DFT results

WGeO4 (space group Pnna, No. 52), -2% isotropic strain within the (001) plane
functional: sX-LDA
calculated bandgap: 1.37 eV